Calculated properties

When TmNi2Sn (P63/mmc) (species: O2) is calculated with r2SCAN meta-GGA, the energy liberated on incorporation of O$_{2}$ is 11.16 eV per molecule and the relative mass taken up as O$_{2}$ in the first step is 5.1 %.

We ran GGA-PBE on tetragonal LaSbTe (P4/nmm, no. 129) and found that its density is 6.82 g/cm³, its E$_{compound}$ − E$_{competing}$ phases is -85 meV per atom, its cohesive energy is 4.39 eV atom⁻¹ and its DOS at the Fermi level is 0.25 per eV per atom.

We ran r2SCAN meta-GGA on 2H-AlP and found that its net spin moment is 0.0 Bohr magnetons per atom.

We ran r2SCAN meta-GGA on monoclinic Al$_{3}$Ir$_{2}$Si (Cm, no. 8) and found that its computed VBM–CBM gap is 0.0 eV.